Formula & Space group & System & Functional & Result \\
\hline
GaAl4AsSb4 & R3m & -1.5% biaxial strain in the (0001) plane & PET-MAD-S 1.6 (machine-learned potential) & lowest optical phonon at the zone centre (negative if imaginary) 38.65 cm⁻¹ \\
Mg$_{2}$HgO$_{3}$ & I4/mmm & - & PBEsol & elastic constant C33 177.5 GPa; elastic constant C44 54.64 GPa; Poisson's ratio (Hill average) 0.343; longitudinal speed of sound in a polycrystal 5.439 km/s; transverse speed of sound in a polycrystal 2.659 km/s; elastic Debye temperature 393.9 K \\
Hf$_{3}$ZrTi$_{2}$Au$_{3}$Cu$_{3}$ & Cmm2 & - & r2SCAN+rVV10 & density of states within about 0.4 eV of the Fermi level 0.513 states/eV per atom; energy of mixing from HfTiAuCu and HfZrAuCu in the P4mm structure 9.267 meV/atom \\
BaSrCd$_{2}$Zn$_{2}$ & P$\bar{3}$m1 & - & HSE06 & shear modulus (Hill average) 13.21 GPa; Young's modulus (Hill average) 34.45 GPa; elastic constant C11 58.24 GPa; elastic constant C12 25.15 GPa; elastic constant C13 17.04 GPa; elastic constant C33 37.34 GPa \\